Simulation summary

a-In-Zn-O (cation ratio In:Zn = 1:2), H atom (of a hydroxyl; nearest O at 0.987 and 1.75 Å; its O has Zn at 1.99 Å (which has 4 O), Zn at 2.00 Å (4 O), Zn at 2.15 Å (4 O)) at interstitial H (charge +1; as a hydroxyl; nearest metals Zn at 2.3 Å, Zn at 2.5 Å, Zn at 2.5 Å, In at 2.6 Å and Zn at 2.7 Å)
functional: HSE06 on r2SCAN geometries
remark: such values missed their lab check, which had only other elements; a learned potential made the glass
quadrupole coupling C_Q of ²H: 0.226 MHz
field-gradient asymmetry η: 0.04

a-Ga-Zn-O (cation ratio Ga:Zn = 1:5), H atom (neighbours Ga at 1.65 Å (which has 3 O), Zn at 1.71 Å (3 O); nearest O at 2.80 and 2.81 Å) at an O vacancy holding two H (charge 0; as two H on metals; the missing O was bonded to 1 Ga and 3 Zn; nearest metals Ga at 1.8 Å, Zn at 2.0 Å, Zn at 2.7 Å, Zn at 2.8 Å and Zn at 3.1 Å)
functional: HSE06 on r2SCAN geometries
remark: such values missed their lab check, which had only other elements; a learned potential made the glass
quadrupole coupling C_Q of ²H: 0.066 MHz
field-gradient asymmetry η: 0.51

In-Ga-Zn oxide (amorphous, 1:3:6 metal atomic ratio), H atom (of a hydroxyl; nearest O at 0.995 and 1.65 Å; its O has Zn at 1.96 Å (which has 5 O), Ga at 2.07 Å (4 O), Zn at 2.09 Å (4 O)) at interstitial H (charge -1; as a hydroxyl; nearest metals Zn at 2.4 Å, In at 2.6 Å, Ga at 2.6 Å, Ga at 2.6 Å and Zn at 2.7 Å)
functional: r²SCAN
remark: such values missed their lab check, which had only other elements; a learned potential made the glass; metals trap two of the electrons, and in HSE06 such forms are almost never as stable as charge +1
quadrupole coupling C_Q of ²H: 0.199 MHz
field-gradient asymmetry η: 0.05

amorphous In-Ga-Zn oxide (In:Ga:Zn = 2:1:3), H atom (of a hydroxyl; nearest O at 0.970 and 2.22 Å; its O has Zn at 2.05 Å (which has 4 O), In at 2.20 Å (6 O), In at 2.50 Å (6 O)) at interstitial H (charge +1; as a hydroxyl; nearest metals Zn at 2.4 Å, In at 2.5 Å, Zn at 2.7 Å, In at 2.7 Å and Ga at 3.0 Å)
functional: LAK on r2SCAN geometries
remark: such values missed their lab check, which had only other elements; a learned potential made the glass; includes a lasting rearrangement of the glass
quadrupole coupling C_Q of ²H: 0.288 MHz
field-gradient asymmetry η: 0.02

In-Ga-Zn oxide (amorphous, 2:3:1 metal atomic ratio), H atom (neighbours Ga at 1.68 Å (which has 4 O), In at 2.00 Å (5 O); nearest O at 2.42 and 2.44 Å) at an O vacancy with one H 5.5 Å away (charge +1; as H on metal; the missing O was bonded to 1 In and 2 Ga; the metals nearest to the vacant site are Ga at 1.8 Å, Ga at 2.1 Å, In at 2.3 Å, Ga at 2.8 Å and Ga at 3.3 Å)
functional: r²SCAN
remark: such values missed their lab check, which had only other elements; a learned potential made the glass
quadrupole coupling C_Q of ²H: 0.051 MHz
field-gradient asymmetry η: 0.67

In-Ga-Zn oxide (amorphous, 2:1:1 metal atomic ratio), H atom (neighbours In at 1.77 Å (which has 5 O); nearest O at 2.78 and 2.90 Å) at interstitial H (charge -1; as H on metal; nearest metals In at 1.8 Å, In at 2.7 Å, Zn at 2.8 Å, Zn at 2.9 Å and Zn at 3.5 Å)
functional: LAK on r2SCAN geometries
remark: such values missed their lab check, which had only other elements; a learned potential made the glass; usually not the lowest form at this charge
quadrupole coupling C_Q of ²H: 0.059 MHz
field-gradient asymmetry η: 0.01

a-In-Zn-O (cation ratio In:Zn = 2:1), H atom (neighbours Zn at 1.82 Å (which has 4 O), In at 1.98 Å (5 O); nearest O at 2.27 and 2.45 Å; H at 1.260 Å) at two interstitial H from a split H2 (charge 0; as one H on metal and a hydroxyl; the metals nearest to either H are Zn at 1.8 Å, In at 2.0 Å, Zn at 2.5 Å, In at 2.6 Å and In at 2.6 Å)
functional: HSE06 on r2SCAN geometries
remark: such values missed their lab check, which had only other elements; a learned potential made the glass
quadrupole coupling C_Q of ²H: -0.033 MHz
field-gradient asymmetry η: 0.35

a-In-Zn-O (cation ratio In:Zn = 5:1), H atom (neighbours In at 1.79 Å (which has 5 O), In at 2.24 Å (6 O); nearest O at 2.31 and 2.54 Å) at interstitial H (charge -1; as H on metal; nearest metals In at 1.8 Å, In at 2.2 Å, In at 2.8 Å, In at 3.0 Å and In at 3.3 Å)
functional: r²SCAN
remark: such values missed their lab check, which had only other elements; a learned potential made the glass; the structure isn't a minimum in HSE06; usually not the lowest form at this charge
quadrupole coupling C_Q of ²H: 0.043 MHz
field-gradient asymmetry η: 0.43

In-Ga-Zn oxide (amorphous, 5:1:6 metal atomic ratio), H atom (neighbours Ga at 1.57 Å (which has 3 O), Zn at 1.72 Å (3 O); nearest O at 2.48 and 2.59 Å) at an O vacancy with one H 3.2 Å away (charge -1; as H on metal; the missing O was bonded to 1 In, 1 Ga and 1 Zn; the metals nearest to the vacant site are In at 1.7 Å, In at 2.0 Å, In at 2.3 Å, Zn at 2.3 Å and Zn at 3.7 Å)
functional: LAK on r2SCAN geometries
remark: such values missed their lab check, which had only other elements; a learned potential made the glass; the structure isn't a minimum in HSE06; metals trap two of the electrons, and in HSE06 such forms are almost never as stable as charge +1
quadrupole coupling C_Q of ²H: 0.098 MHz
field-gradient asymmetry η: 0.15